Simulation summary

| Formula | Symmetry | System | observed | Functional | Remark | Result |
|---|---|---|---|---|---|---|
| CaCoSb2 | P4/nmm, tetragonal | under 6 GPa | - | PBEsol+SOC | - | N(E) within ~0.2 eV of EF 0.559 states/eV per atom; highest spin moment of any atom 0.583 μ_B; maximum on-site orbital magnetic moment (absolute value) 0.043 μ_B |
| Ta2Mo5Co | Pmmm, orthorhombic | keeping the W2Mo5Co lattice | - | r2SCAN meta-GGA | - | N(E) within ~0.2 eV of EF 0.493 states/eV per atom; spin polarization around the Fermi energy 3.84 %; highest spin moment of any atom 1.608 μ_B |
| RuRhCo6 | Pmm2, orthorhombic | (001) biaxial strain, ε∥ = +2%, ε⊥ = 0 | - | DFT (PBEsol) | - | N(E) within ~0.2 eV of EF 1.192 states/eV per atom; spin polarization around the Fermi energy -14.34 %; highest spin moment of any atom 1.681 μ_B; average in-plane normal stress (+ tensile, − compressive) 10.24 GPa |
| IrCo8 | I4/mmm, tetragonal | under 12 GPa | - | r2SCAN meta-GGA | - | N(E) within ~0.2 eV of EF 0.794 states/eV per atom; spin polarization around the Fermi energy -69.26 %; highest spin moment of any atom 1.965 μ_B |
| CoNiSi | P63/mmc, hexagonal | keeping the CoPdSi lattice | - | r2SCAN meta-GGA | - | N(E) within ~0.2 eV of EF 0.691 states/eV per atom; spin polarization around the Fermi energy -45.97 %; highest spin moment of any atom 1.023 μ_B |
| C11b NbSi2 | I4/mmm | +2.25% shear strain between [100] and [001] | - | vdW-DF-cx | - | N(E) within ~0.2 eV of EF 0.319 states/eV per atom; average vF 6.716 10⁵ m/s; total energy per atom referenced to zero strain 4.188 meV atom⁻¹; stress in shear 4.105 GPa |
| La2BiAs | P4/mmm, tetragonal | under 2 GPa | - | SCAN+rVV10 | - | N(E) within ~0.2 eV of EF 0.087 states/eV per atom |
| Pt3Au7 | Amm2, orthorhombic | - | - | r2SCAN meta-GGA | - | N(E) within ~0.2 eV of EF 0.437 states/eV per atom |
| Mn3Si | Pm-3n, cubic | under 4 GPa | Mn3Si (DO3, Fm-3m) at ambient pressure: ordered moment = 1.7 μB (for Mn, B site, neutron diffraction) | r2SCAN meta-GGA | - | N(E) within ~0.2 eV of EF 0.947 states/eV per atom; spin polarization around the Fermi energy 63.30 %; highest spin moment of any atom 1.718 μ_B |
| Mn3Al | P63/mmc, hexagonal | keeping the Mn3Ga lattice | - | HSE06 hybrid DFT | - | N(E) within ~0.2 eV of EF 0.315 states/eV per atom; spin polarization around the Fermi energy -47.09 %; highest spin moment of any atom 3.289 μ_B |
| Y2FeAu | P4/mmm, tetragonal | (001) biaxial strain, ε∥ = +1.5%, ε⊥ = 0 | - | LDA+SOC | - | N(E) within ~0.2 eV of EF 1.087 states/eV per atom; highest spin moment of any atom 1.187 μ_B; maximum on-site orbital magnetic moment (absolute value) 0.057 μ_B |
| CoPt3GeSi3 | Pm, monoclinic | (010) biaxial strain, ε∥ = -2.4%, ε⊥ = 0 | - | r2SCAN meta-GGA | - | N(E) within ~0.2 eV of EF 0.242 states/eV per atom; average in-plane normal stress (+ tensile, − compressive) -11.61 GPa |
| LaCdIn5 | P4/mmm, tetragonal | - | - | HSE06 hybrid DFT | doubtful | N(E) within ~0.2 eV of EF 0.267 states/eV per atom; elastic modulus C33 73.26 GPa |
| Ir4AgCu | Amm2, orthorhombic | - | - | DFT-LDA | - | N(E) within ~0.2 eV of EF 1.267 states/eV per atom |
| TaC | P-62m, hexagonal | - | - | DFT (PBEsol) | - | N(E) within ~0.2 eV of EF 0.603 states/eV per atom |
| TiNi2Al5 | I4/mmm, tetragonal | - | - | SG4 | - | N(E) within ~0.2 eV of EF 0.307 states/eV per atom; polycrystalline shear modulus in the Voigt-Reuss-Hill approximation 90.62 GPa; polycrystalline Young's modulus (Hill) 221.4 GPa; elastic modulus C11 246.3 GPa; elastic modulus C12 59.62 GPa; elastic modulus C13 89.18 GPa |
| Nb4Mo3Ru | Pmmm | +2% biaxial strain in the (001) plane, other dimensions held | - | DFT (PBEsol) | - | N(E) within ~0.2 eV of EF 0.612 states/eV per atom; total energy per atom referenced to zero strain 20.04 meV atom⁻¹; average in-plane normal stress (+ tensile, − compressive) 9.753 GPa |
| Nb3W3Mo2 | Cmm2, orthorhombic | under uniaxial strain of +3% in the [100] direction | - | r2SCAN meta-GGA | - | N(E) within ~0.2 eV of EF 0.565 states/eV per atom; total energy per atom referenced to zero strain 14.39 meV atom⁻¹; uniaxial stress (+ tensile, − compressive) 9.056 GPa |
| PdLi8 | I4/mmm, tetragonal | - | - | BEEF-vdW | - | N(E) within ~0.2 eV of EF 0.394 states/eV per atom |
| WAlO4 | Cmmm, orthorhombic | - | - | WC | - | N(E) within ~0.2 eV of EF 0.213 states/eV per atom |
| AgInSeS | R3m, rhombohedral | - | - | PBEsol+SOC | - | N(E) within ~0.2 eV of EF 0.260 states/eV per atom; average vF 3.214 10⁵ m/s |
| MnPd5Si | P4/mmm, tetragonal | (001) biaxial strain, ε = +2.4% | - | TPSS | - | N(E) within ~0.2 eV of EF 0.331 states/eV per atom; spin polarization around the Fermi energy 13.96 %; highest spin moment of any atom 3.973 μ_B; total energy per atom referenced to zero strain 11.40 meV atom⁻¹; average in-plane normal stress (+ tensile, − compressive) 4.732 GPa |
| W2CoNiSi2 | R-3m, rhombohedral | - | - | MGGAC | - | N(E) within ~0.2 eV of EF 0.716 states/eV per atom |
| PdNiGe2 | P21/m, monoclinic | under 6 GPa | - | vdW-DF2 | - | N(E) within ~0.2 eV of EF 0.388 states/eV per atom |